Simulation summary

formula; symmetry; case; theory; remark; result
orthorhombic SrY2Te4; Cmcm; Bi_Te (next to 4 Y), substitution level 1/16; r2SCAN; -; "net spin magnetization integrated over the cell 0.999 Bohr magnetons; maximum atom-resolved spin moment 0.306 Bohr magnetons"
trigonal Li2PdBr6; P-31m; V_Br^×, cell size N_atoms = 27; r²SCAN+rVV10; -; "net spin magnetization integrated over the cell 1 Bohr magnetons; maximum atom-resolved spin moment 0.445 Bohr magnetons"
rhombohedral Zr6CI12; R-3; V_I^× (2-fold site), cell size N_atoms = 38; r²SCAN+rVV10; -; "net spin magnetization integrated over the cell 1 Bohr magnetons; maximum atom-resolved spin moment 0.233 Bohr magnetons"
orthorhombic MgCd2Hg2S5; Imm2; V_Hg^× (site 2 of 2), cell size N_atoms = 30; GAM; doubtful: the moment doesn't fit the electron count, so bands are partly filled on this k-mesh; "net spin magnetization integrated over the cell 1.686 Bohr magnetons; maximum atom-resolved spin moment 0.191 Bohr magnetons"
Ga3AlP3Sb; P3m1; Zn substituting for Al (next to 3 P and 1 Sb), 1 in 6; HSE06; doubtful; "net spin magnetization integrated over the cell 0.000 Bohr magnetons; maximum atom-resolved spin moment 0.006 Bohr magnetons"
open-framework Si (Si24); -; Be_Si (site 2 of 3), doped with 1.67% beryllium; HSE06; doubtful: a missing or small moment may come from starting with too little spin, or none; "net spin magnetization integrated over the cell 0.000 Bohr magnetons; maximum atom-resolved spin moment 0.000 Bohr magnetons"
monoclinic Ag2Al2Se3Te; C2; Co_Al, doped with 12.5% cobalt; PBEsol; doubtful: the moment doesn't fit the electron count, so bands are partly filled on this k-mesh; "net spin magnetization integrated over the cell 2.66 Bohr magnetons; maximum atom-resolved spin moment 1.845 Bohr magnetons"
cubic LiTaCoAl; F-43m; Ta_Li^×, cell size N_atoms = 32; LDA; -; "net spin magnetization integrated over the cell 0.008 Bohr magnetons; maximum atom-resolved spin moment 0.002 Bohr magnetons"
cubic Hf3SiO8; P-43m; Bi_Si, substitution level 1/4; r²SCAN+D3(BJ); -; "net spin magnetization integrated over the cell 1 Bohr magnetons; maximum atom-resolved spin moment 0.171 Bohr magnetons"
černýite (Cu2CdSnS4); -; Te_Cu, substitution level 1/8; r2SCAN; doubtful: the moment doesn't fit the electron count, so bands are partly filled on this k-mesh; "net spin magnetization integrated over the cell 0.661 Bohr magnetons; maximum atom-resolved spin moment 0.143 Bohr magnetons"
monoclinic In3Ga3AlSb7; Cm; H_i^×, cell size N_atoms = 42; r2SCAN; doubtful; "net spin magnetization integrated over the cell 0.500 Bohr magnetons; maximum atom-resolved spin moment 0.031 Bohr magnetons"
rhombohedral Mg2HfSnO6; R3; Lu_Hf, substitution level 1/4; rev-vdW-DF2; -; "net spin magnetization integrated over the cell 1 Bohr magnetons; maximum atom-resolved spin moment 0.083 Bohr magnetons"
rhombohedral Ca3Sb2S4Te2; R-3m; P_S (next to 3 Ca and 3 Sb), substitution level 1/16; LDA; doubtful: the moment doesn't fit the electron count, so bands are partly filled on this k-mesh; "net spin magnetization integrated over the cell 0.841 Bohr magnetons; maximum atom-resolved spin moment 0.221 Bohr magnetons"
monoclinic ZrMo2O8; C2/m; Sc_Zr, substitution level 1/4; rVV10; -; "net spin magnetization integrated over the cell 1 Bohr magnetons; maximum atom-resolved spin moment 0.064 Bohr magnetons"
Cs2TeOF4; Cmcm; Bi substituting for Te, 1 in 4; r2SCAN; -; "net spin magnetization integrated over the cell 1 Bohr magnetons; maximum atom-resolved spin moment 0.887 Bohr magnetons"
tetragonal Ga2Te5; I4/m; Nb_Ga, doped with 25% niobium; r2SCAN; -; "net spin magnetization integrated over the cell 2 Bohr magnetons; maximum atom-resolved spin moment 1.477 Bohr magnetons"
beta-Mg2Si; -; Nb_Mg, doped with 2.5% niobium; PBEsol+SOC; doubtful: the moment doesn't fit the electron count, so bands are partly filled on this k-mesh; "net spin magnetization integrated over the cell 1.674 Bohr magnetons; maximum atom-resolved spin moment 0.682 Bohr magnetons; highest atom-resolved orbital moment mL in absolute value 0.037 Bohr magnetons"
TlCu2BiCl6; R-3; Pb substituting for Bi, 1 in 4; PBEsol; -; "net spin magnetization integrated over the cell 0.999 Bohr magnetons; maximum atom-resolved spin moment 0.102 Bohr magnetons"
alpha-Na2Cr2O7; -; Cl_O (site 1 of 7), substitution level 1/28; r²SCAN+rVV10; -; "net spin magnetization integrated over the cell 1 Bohr magnetons; maximum atom-resolved spin moment 0.762 Bohr magnetons"
orthorhombic Ba2MnTe3; Pnma; Sb_Te (site 3 of 3), substitution level 1/24; vdW-DF2; not the ground state; "net spin magnetization integrated over the cell 39 Bohr magnetons; maximum atom-resolved spin moment 4.105 Bohr magnetons"
titanite-type CaGe2O5; C2/c; Mg_Ge (6-fold site), substitution level 1/8; PBEsol; -; "net spin magnetization integrated over the cell 2 Bohr magnetons; maximum atom-resolved spin moment 0.524 Bohr magnetons"
Sb4Se3Te3; -; Pb substituting for Sb (site 2 of 4) in a sheet, 1 in 8; r2SCAN; doubtful; net spin magnetization integrated over the cell 1 Bohr magnetons
trigonal WMo3SSe7; P3m1; Mo_Se^× (site 3 of 7), cell size N_atoms = 36; r²SCAN+rVV10; -; "net spin magnetization integrated over the cell 2 Bohr magnetons; maximum atom-resolved spin moment 1.639 Bohr magnetons"
monoclinic NbCr2Se6; C2/m; V_Se^× (next to 3 Cr), cell size N_atoms = 27; HSE06; -; "net spin magnetization integrated over the cell 17.04 Bohr magnetons; maximum atom-resolved spin moment 3.088 Bohr magnetons"
Cu4MnSe4; I-42m; neutral Cu interstitial, 36-atom cell; HSE06; -; "net spin magnetization integrated over the cell 13.08 Bohr magnetons; maximum atom-resolved spin moment 4.144 Bohr magnetons"
GaAl5P2As4; P3m1; neutral Al vacancy (site 2 of 5), 48-atom cell; r2SCAN; doubtful: the moment doesn't fit the electron count, so bands are partly filled on this k-mesh; "net spin magnetization integrated over the cell 1.222 Bohr magnetons; maximum atom-resolved spin moment 0.317 Bohr magnetons"
CrOCl; -; N_O in a sheet, doped with 12.5% nitrogen; LAK; -; "net spin magnetization integrated over the cell 23 Bohr magnetons; maximum atom-resolved spin moment 2.906 Bohr magnetons"
orthorhombic Rb2Cu2TiTe4; C222; Sb_Te, substitution level 1/16; PBEsol; doubtful: the moment doesn't fit the electron count, so bands are partly filled on this k-mesh; "net spin magnetization integrated over the cell 0.771 Bohr magnetons; maximum atom-resolved spin moment 0.129 Bohr magnetons"
orthorhombic SrSnSeTe; Pmm2; Sn_Te^×, cell size N_atoms = 32; HSE06; doubtful; net spin magnetization integrated over the cell 2 Bohr magnetons
tetragonal Rb5NaO2Te; P4/mmm; As_Te, substitution level 1/4; r2SCAN; -; net spin magnetization integrated over the cell 1 Bohr magnetons
trigonal SrAg2SeTe; P3m1; Se_Ag^× (next to 3 Ag, 3 Se and 1 Te), cell size N_atoms = 30; TPSSh; doubtful; "net spin magnetization integrated over the cell 0.001 Bohr magnetons; maximum atom-resolved spin moment 0.005 Bohr magnetons"
orthorhombic Ca3SiO; Imma; Ir_Ca (10-fold site), substitution level 1/18; HSE06; doubtful: the k-mesh, or the interpolation on it, may be too coarse; "net spin magnetization integrated over the cell 0.250 Bohr magnetons; maximum atom-resolved spin moment 0.111 Bohr magnetons"